Computed values

compound; system; functional; remark; result
zinc-blende ZnS(110) with one H₂S per top-layer Zn, one third dissociated into SH and H; etch step *Zn + *SH + HF(g) + HF(g) → *Zn-F + HF(g) + H2S(g) (HF turning SH into H2S, with a second HF as the proton's relay), 1.22 nm² surface cell; r²SCAN+rVV10; "the reference surface relaxed to a lower form; the saddle covers only part of the step"; "zero-point correction to the activation barrier (from the adsorbed state) -0.08 eV; zero-point correction to the transition-state energy (relative to the separated reactants) 0.05 eV"
hydroxyl-covered α-Al₂O₃(0001) surface bearing 15.3 bridging OH groups nm⁻²; "reaction O-AlMe(OiPr)* + O3 → O-AlMe(OCMe2-OOOH)* (oxidant's insertion; following O-H* + AlMe2(OiPr) → O-AlMe(OiPr)* + CH4; the grafted Al is bonded to one O and one OH of the surface), 1.37 nm² surface cell"; r²SCAN+rVV10; "an electron probably moves on adsorption; its electronic state is in doubt; the surface has already gained unpaired spins"; "zero-point correction to the activation barrier (from the adsorbed state) -0.09 eV; zero-point correction to the adsorption energy before reaction 0.03 eV"
clean C(100)-(2×1) diamond with symmetric dimers; etch step CF4(g) → CF3 (on 1 C) + F (on 1 C) (CF4 breaking its C-F bond), 1.01 nm² surface cell; r²SCAN+rVV10; r2SCAN+rVV10's magnetism here may be an artefact; "zero-point correction to the activation barrier (from the adsorbed state) -0.09 eV; zero-point correction to the transition-state energy (relative to the separated reactants) -0.06 eV; zero-point correction to the adsorption energy before reaction 0.03 eV; zero-point correction to the reaction energy (from the separated reactants to the product) 0.06 eV"
α-cristobalite SiO₂(101) with 4.9 F atoms per nm²; ligand transfer F* + BF2Cl → Cl* + BF3, which hands Cl to a top Si atom (originally bonded to 3 O and 1 F), 1.63 nm² surface cell; r²SCAN+rVV10; -; "zero-point correction to the activation barrier (from the adsorbed state) -0.01 eV; zero-point correction to the transition-state energy (relative to the separated reactants) 0.01 eV; zero-point correction to the adsorption energy before reaction 0.02 eV; zero-point correction to the reaction energy (from the separated reactants to the separated products) 0.00 eV"
OH/H-terminated Si(100)-(2×1) (one of each per dimer, all OH on the same side of the dimer row); "reaction O-H* + O-AlMe(OiPr)* → (O)2Al(OiPr)* + CH4 (later ligand exchange; following O-H* + AlMe2(OiPr) → O-AlMe(OiPr)* + CH4; the grafted Al is bonded to one O and one OH of the surface), 1.18 nm² supercell"; r²SCAN+rVV10; -; "zero-point correction to the activation barrier -0.11 eV; zero-point correction to the reaction energy (to the separated products) -0.03 eV"
clean Ge(111)-2×2 with adatoms; "reaction PH2C(CH3)3(g) → PHC(CH3)3* + H* (dissociative adsorption; PHC(CH3)3 goes to the Ge rest atom and H to the Ge adatom) at an adatom and the nearest rest atom (bare Ge and bare Ge), 1.66 nm² cell"; r²SCAN+rVV10; -; "zero-point correction to the activation barrier (from the adsorbed state) -0.12 eV; zero-point correction to the transition-state energy (relative to the separated reactants) -0.09 eV; zero-point correction to the adsorption energy before reaction 0.03 eV; zero-point correction to the reaction energy (from the separated reactants to the product) -0.03 eV"
hydroxylated wurtzite ZnO(0001), with 5.6 bridging OH per nm²; "reaction O-H* + InMe2(dmp) → O-InMe(dmp)* + CH4 (first ligand exchange; dmp = 3-dimethylaminopropyl), 1.08 nm² cell"; r²SCAN+rVV10; the polar slab has an unscreened field; "zero-point correction to the activation barrier (from an intermediate) -0.14 eV; zero-point correction to the transition-state energy (relative to the separated reactants) -0.09 eV; zero-point correction to the adsorption energy before reaction 0.02 eV; zero-point correction to the reaction energy (from the separated reactants to the separated products) -0.02 eV"
GaN(0001), with OH on three in four of the top Ga atoms and H2O on the rest; reaction O-H* + AlMe3 → O-AlMe2* + CH4 (first ligand exchange), 1.05 nm² cell; r²SCAN+rVV10; "other bonds change too; the polar slab has an unscreened field"; "zero-point correction to the activation barrier (from the adsorbed state) -0.08 eV; zero-point correction to the adsorption energy before reaction 0.07 eV"